{"compound": "Hf4S4SeTe3", "space_group": "P3m1, trigonal", "system": "niobium substitutional on hafnium (NbHf) (next to 3 S and 3 Se), 1 in 12", "method": "r2SCAN+D3(BJ)", "electronic density of states near the Fermi level (within about 0.4 eV) [states/eV per atom]": 0.333}
{"compound": "Y8Sb3Te4S", "space_group": "R-3m, rhombohedral", "system": "germanium substitutional on antimony (GeSb), 1 in 6", "method": "r2SCAN", "electronic density of states near the Fermi level (within about 0.4 eV) [states/eV per atom]": 0.402}
{"compound": "MnFe2Si", "space_group": "Fm-3m", "method": "LDA", "electronic density of states near the Fermi level (within about 0.4 eV) [states/eV per atom]": 0.901, "near-EF spin polarization [%]": 78.36, "highest spin magnetic moment among all atomic sites [μB]": 2.270}
{"compound": "TaMoN", "space_group": "P4/nmm, tetragonal", "system": "lead substitutional on tantalum (PbTa), 1 in 8", "method": "r2SCAN+SOC", "electronic density of states near the Fermi level (within about 0.4 eV) [states/eV per atom]": 0.306}